First-principles data

When the (100) face of LaNiSiN (space group No. 129) (film 9.5 angstroms in thickness) is calculated with DFT (LDA) (remark: doubtful: it includes the strain energy of another functional's geometry), the surface energy is 1.79 J/m2.
We ran DFT-PBEsol on F at the O position (site 1 of 2) in Ba3MoO6 (space group No. 148) (1 of 24 replaced) and found that its substitution energy is -0.66 eV.
We ran DFT-r2SCAN on NbIr3 (space group No. 221) and found that its density of states within about 0.4 eV of the Fermi level is 0.385 states/eV per atom.
When Cs2ZnSnTeSe3 (space group Cm) is calculated with DFT-PBEsol, the longitudinal speed of sound in a polycrystal is 2.588 km/s, the transverse speed of sound in a polycrystal is 1.442 km/s and the elastic Debye temperature is 149.6 K.